Simulation summary

Calculations on the N–vacancy complex in Ta (tantalum) in Im-3m, no. 229 (vacancies in thermal equilibrium, NH3 and H2 partial pressures of 1 bar each, neglecting compound formation) with PBEsol on rescaled r2SCAN geometries (remark: not checked against measurements) yield a common logarithm of the equilibrium N-to-host atom ratio in solid solution at 100 °C of -10.5 and a common logarithm of the equilibrium N-to-host atom ratio in solid solution at 400 °C of -4.7.

Calculations on the N_{i} defect in PtAl2 (platinum dialuminide) in Fm-3m, no. 225 (in 1 bar NH3 + 1 bar H2, provided no compound precipitates) with r2SCAN+rVV10 on rescaled r2SCAN geometries (remark: not checked against measurements; the lowest interstitial has a host atom off its site, which may take a high barrier to reach; in the undisturbed crystal it would dissolve less, bind to vacancies much more strongly and perhaps move faster) yield a common logarithm of the equilibrium N-to-host atom ratio in solid solution at 100 °C of -9.3 and a common logarithm of the equilibrium N-to-host atom ratio in solid solution at 400 °C of -4.2.

With RPBE on rescaled r2SCAN geometries, we obtain for the N_{i} defect in CoSi (cobalt monosilicide) in P2_13, no. 198 (in 1 bar NH3 + 1 bar H2, provided no compound precipitates) (remark: not checked against measurements) a common logarithm of the equilibrium N-to-host atom ratio in solid solution at 100 °C of -47.7, a common logarithm of the equilibrium N-to-host atom ratio in solid solution at 400 °C of -25.9 and a common logarithm of the equilibrium N-to-host atom ratio in solid solution at 800 °C of -15.6.

Calculations on interstitial N in IrO2 in P42/mnm (N takes a site of O and pushes that atom out, under 1 bar of N2, if no compound forms) with PBEsol on rescaled r2SCAN geometries (remark: not checked against measurements) yield a common logarithm of the equilibrium N-to-host atom ratio in solid solution at 100 °C of -54.4, a common logarithm of the equilibrium N-to-host atom ratio in solid solution at 400 °C of -32.2 and a common logarithm of the equilibrium N-to-host atom ratio in solid solution at 800 °C of -21.9.

With DFT-r2SCAN, we obtain for the N_{i} defect in Ti5Si3 (pentatitanium trisilicide) in P6_3/mcm, no. 193 (in 1 bar NH3 + 1 bar H2, provided no compound precipitates) (remark: not checked against measurements; beyond the dilute limit, so only a formal value) a common logarithm of the equilibrium N-to-host atom ratio in solid solution at 100 °C of 44.0, a common logarithm of the equilibrium N-to-host atom ratio in solid solution at 400 °C of 24.6 and a common logarithm of the equilibrium N-to-host atom ratio in solid solution at 800 °C of 15.8.